According to r²SCAN, cubic Bi25BO40 (#195) has a magnetic moment per atom of 0.0 Bohr magnetons per atom.
According to r²SCAN, LaPd3Si (P4mm) has a formation energy from the elements of -0.9 eV per atom.
According to r2SCAN+rVV10, tetragonal SnGe4Si (210) (#86) has an ionisation energy of 4.9 eV.
According to r2SCAN+rVV10, orthorhombic DyScS3 (#62) (remark: 4f moments left out) has a magnetic moment per atom of 0.0 Bohr magnetons per atom.
According to r²SCAN, cubic Pd9Te8 (#225) has a magnetic moment per atom of 0.0 Bohr magnetons per atom.
At the r²SCAN level, rhombohedral PdRuF6 (#148) shows an equilibrium crystal shape (ECS) elongation of 1.15, a flatness of the Wulff construction of 1, a Wulff area fraction of the main facet family of 100 %, a weighted surface energy of the Wulff shape of 0.35 J/m^2 and a nanoparticle formation energy (size 5 nm) of -1.743 eV per atom.
At the r2SCAN+rVV10, against HSE06's band edges level, an interstitial H atom in monoclinic Al3AsP2 (#9) shows a deepest defect level measured from the nearest band edge of 0.99 eV, a donor level below the CBM of 0.99 eV, an EA − EV of 1.18 eV and an E_f(H_i⁺, EF = E_VBM) of 0.89 eV.
According to r2SCAN+U, monoclinic TiW3O5(PO4)4 (#7) (spin polarisation off) has a cell volume per atom of 13 Å^3/atom.